{"compound": "a free-standing (101) film of 6 cation layers cut from tetragonal (P42/nmc) ZrO2", "system": "indexed on a 3.6 × 3.6 × 5.2 Å cell, with 2 H2O taken up on each face, doped with 1 Sr for Zr and 1 O vacancy per 45 Å² cell, dopants in the outermost cation layer", "method": "LDA on r²SCAN+rVV10 geometries", "remark": "the same calculation in r2SCAN+rVV10 missed its lab check; includes a rearrangement of a face with the dopants in the middle", "segregation energy from the film's middle (negative if favorable) [eV per Sr]": -1.939}